First-principles data

GaAl7N8 (Cm), Au_Ga, chemically ordered alloy, growth conditions giving the lowest formation energy, Δμ(Au) = -0.17 eV, Δμ(Ga) = -0.27 eV with respect to elemental Au and Ga; r²SCAN with HSE06 band edges (remark: not checked against measurements); formation energy with Fermi level at valence band top (charge +2) 5.02 eV; formation energy with Fermi level at valence band top (charge +1) 5.24 eV; formation energy with Fermi level at valence band top (charge 0) 6.63 eV; formation energy with Fermi level at valence band top (charge -1) 8.87 eV; formation energy with Fermi level at valence band top (charge -2) 11.70 eV; formation energy with Fermi level in mid gap 6.26 eV
Ti impurity in a Σ3 [1-10](112) symmetric tilt boundary of FCC Ir, substitutional at Ir site, 5.52 solute atoms/nm²; PBEsol + spin-orbit coupling + Landauer transport (remark: the same calculation in r2SCAN missed its lab check on pure metals' clean boundaries; the solute hardly binds there; the solute's site lies off the boundary plane; may not be converged); specific resistance added to the clean boundary's 0.382 fΩ m²; specific resistance 0.984 fΩ m²; mean electron reflection probability 65.2 %; Landauer conductance per area 0.6625 ×10¹⁵ S/m²
fourth transition state in the aqueous cleavage of the Si-O bond of SiF3-OAl(OH)2(H2O) (a cluster model of a silicate of Al) by F⁻, 3 further explicit waters, etchant at 1 mol/L, associative path; at this point: H transfer; B3LYP-D4/C-PCM; Si-O distance (bond to the leaving group) 1.852 Å; magnitude of the imaginary frequency 584 cm-1
SiF3-OAl(OH)3⁻ Si-O bond cleaved by OH⁻ in water (cluster model of Al silicate), with 3 extra explicit water molecules and 1 M etchant, via an associative route; PBE0-D3(BJ)/SMD//B3LYP-D4 (remark: this method missed its lab check; continuum solvation is poor at so high a charge; the metal has fewer neighbors than in many solids, so may react far more easily than its film; the metal may hold too few waters; forms with a further bridge, which can be much lower, were left out); Gibbs energy barrier at 25 °C (largest rise from the reactants or any minimum reached first) 74.8 kJ/mol; log10 of the Eyring rate per bond in s⁻¹ (25 °C, 1 mol/L of etchant) -0.3
hydroxylated α-Al2O3(0001), with 15.3 bridging OH per nm², reaction O-H* + TiI4 → O-TiI3* + HI (first ligand exchange), 1.37 nm² cell; RPBE//r²SCAN+rVV10 (remark: not checked against measurements); adsorption energy before reaction (negative if bound) 0.51 eV; reaction energy (from the separated reactants to the separated products) 0.47 eV; reaction energy (from the separated reactants to the separated products, at the best site found) -0.05 eV; reaction energy (from the separated reactants to the adsorbed products, before desorption) 0.45 eV; desorption energy of the gaseous product 0.02 eV
(-111)-oriented monoclinic ZrO2 after surface hydroxylation (4.5 × 10¹⁴ OH/cm² in bridging sites), surface Zr atom (bonded to 6 O, and to Cl of the adsorbate; 1.6 Å below the adsorbate-free surface's top heavy atom) beside the adsorbed product of the step O-H* + TaCl5 → O-TaCl4* + HCl, adsorbate coverage of 0.75 per nm²; HSE06 ΔSCF on r²SCAN+rVV10 geometries (remark: its lab check passed, but had no case like this; its calibration, in a metal, may not carry over; the product may have lower forms; less sure for a transition metal in a compound); core-level Zr 3d5/2 binding energy (from the vacuum level of the adsorbate-free surface, calibrated to one measured line) 185.92 eV
pseudomorphic Si0.5Ge0.5 on Si(001), Ge atom (bonded to 1 Si at 2.41 Å and 2 Ge at 2.45 to 2.52 Å; 2.1 Å from the defect's centre; 6.2 Å into the Si0.5Ge0.5 from the interface) at a Si vacancy (charge -1; spin moment 1 μB; 4.9 Å into the Si0.5Ge0.5 from the interface) in a stack; HSE06 ΔSCF (remark: atoms' shifts narrowly missed their lab check; one small model of the interface; the mean of any spin-split line); core-level Ge 2p binding-energy shift (relative to the same atom without the defect) -0.74 eV
alpha-cristobalite SiO2 (101) surface carrying 4.9 × 10¹⁴ single silanols/cm², band of the Hf-O stretch of OH bonded to Hf (mixed with the motion of the slab's own bonds; the highest in wavenumber of 3 such; one mode per cell) at the reacting site before the step Hf-O-H* + GaMe3 → Hf-O-GaMe2* + CH4 (earlier: HfCl4 binds at O-H and loses Cl as HCl, then H2O replaces the grafted group's Cl with OH, releasing HCl (three times)), supercell cross-section 1.6 nm²; r²SCAN+rVV10 (remark: such values missed their lab check in r2SCAN+rVV10; less sure, as it couples to atoms that were held); harmonic wavenumber 702 cm-1; harmonic wavenumber with D in place of H 677 cm-1
gas-phase ligand exchange Ti(N(CH3)2)2Cl2 + AlCl3 → Ti(N(CH3)2)Cl3 + Al(N(CH3)2)Cl2; PBE0-D3(BJ)//ωB97X-D3(BJ) (remark: not checked against measurements); reaction enthalpy at 298 K 2.2 kJ/mol
amorphous Ga-Zn-O with Ga:Zn = 5:1, Ga atom (with a share of the trapped electrons; neighbours O at 1.85, 1.87 and 1.89 Å; nearest metal Ga at 2.39 Å; 3.36 Å from the defect) at interstitial H (charge -1; as a hydroxyl; nearest metals Ga at 2.3 Å, Ga at 2.5 Å, Ga at 2.6 Å, Zn at 2.7 Å and Ga at 2.9 Å); r²SCAN (remark: such values missed their lab check; a learned potential made the glass; metals trap two of the electrons); quadrupole coupling C_Q of ⁷¹Ga -18.5 MHz; field-gradient asymmetry η 0.09
MgO (Fm-3m), B on Mg's site next to Sc on Mg's site, charge -1, spin 1/2, about Cs symmetry, nucleus: O with 5 Mg at 1.98 to 2.06 Å, 3.23 Å from the atom with the most spin; PBEsol on HSE06 geometries; isotropic ¹⁷O hyperfine coupling a -16.6 MHz; axial ¹⁷O hyperfine coupling b (A∥ = a + 2b) -2.09 MHz; quadrupole coupling eQVzz/h of ¹⁷O 1.47 MHz; net spin on the atom (in its Voronoi cell) 0.021 electrons
regular As-As bond + 2 F, near the Al2O3/In0.5Ga0.5As(001) interface, As-terminated, within In0.5Ga0.5As at 1.2 Å from interface 2, formed by Al2O3 and the lower In0.5Ga0.5As(001) surface terminated by arsenic; HSE (remark: one site in one model; the passivant doesn't stay bonded at the defect); net spin moment (charge state -1) 1 μB; largest Hirshfeld spin of one atom, on As (charge state -1) 0.74 μB